Calculated properties

r2SCAN+rVV10 gives a gain peak (mostly the antisymmetric deformation of CH3 bonded to C) in the infrared difference spectrum (after less before, reacting groups only, field normal to the surface, 20 cm-1 line width) of the step O-H* + Si(nPr)Cl3 → O-Si(nPr)Cl2* + HCl on hydroxylated α-Al₂O₃(0001) (15.3 bridging OH/nm²) (A_cell = 1.4 nm²) (remark: such values missed their lab check in r2SCAN+rVV10; the product may have lower forms) a harmonic wavenumber of 1486 cm-1.
HISS predicts that carbon on the oxygen site with added hydrogen near the interface of a-HfO₂ on a-InGa₃Zn₂O₈ (d_int = 1.9 Å (in a-InGa₃Zn₂O₈, from interface #1)) (remark: one site in one model; a metastable level in HSE06; the same calculation in HSE06 missed its lab check) has a transition level above valence band of amorphous InGa3Zn2O8 (0/-1) of 2.70 eV.
RPBE predicts that N in fcc Rh (at the Σ5 (001) twist GB) (boundary loaded with 1.38 solute atoms per nm²) (remark: the same calculation in r2SCAN missed its lab check) has a segregation energy from its most stable site in bulk Rh (negative if bound) (most stable site) of -0.93 eV.
PBEsol ΔSCF on r2SCAN+rVV10 geometries gives a surface Si atom (bonded to 3 N, and to N of the adsorbate; 0.4 Å above the adsorbate-free surface's top heavy atom; one of 2 alike) beside intact adsorbed Hf(NMe2)4 on pristine (101̄0) facet of β-phase Si₃N₄ (coverage = 0.76/nm2) (remark: its lab check passed, but had no case like this; at best metastable, as a reacted form is lower; a bond of the surface opens) a core-level Si 2p3/2 binding energy (from the vacuum level of the adsorbate-free surface, calibrated to one measured line) of 107.81 eV and a core-level Si 2p3/2 binding-energy shift (relative to the substrate's own line) of 0.54 eV.